Calculated properties

formula & space group & theory & result \\
\hline
Mg$_2$Be$_3$STe$_4$ & R3m, rhombohedral & PET-OMat-S (machine-learned potential) & volume 25 Å³ per atom \\
ScRh2PtB & P4/mmm & SCAN & density of states within about 0.2 eV of the Fermi level 0.058 states/eV per atom \\